Simulation summary

Q: What does r²SCAN give for the Al-H pair (Al_{Si}–H_{i}) in beta-silicon nitride [P6_3/m, no. 176] (overall spin moment 0 μB when the defect charge is 0, 1 μB when it is -1, metastable arrangement when it is -1) (remark: one charge is never the lowest (negative U); one charge would lose its carrier to a band; this method missed its lab check)?
A: The ε(0/-) − E_v is 5.02 eV and the E_c − ε(0/-) is -0.03 eV.

Q: What does r2SCAN ΔSCF on HSE06+D3(BJ) geometries give for an O atom (bonded to 2 Hf at 1.97 to 1.98 Å with an angle of 106°; 3.4 Å from the defect's centre; 1.9 Å into the amorphous HfO2 from the interface) at an O vacancy with added F (charge +1; 0.5 Å into the amorphous HfO2 from the interface) in a stack of non-crystalline HfO2 on top of a single WSe2 monolayer (remark: atoms' shifts narrowly missed their lab check; one small model of the interface; includes a wider rearrangement of the stack; atoms move off their sites)?
A: The O 1s core-level shift with respect to the mean binding energy in the interior of a-HfO2 without the defect is -0.80 eV.